Hf1 Se3 Te1 Zr1 (#156), uniaxial [1-100] strain of -2.25% by rev-vdW-DF2 → lowest ω_opt(Γ) (< 0 if imaginary) 25.03 cm^-1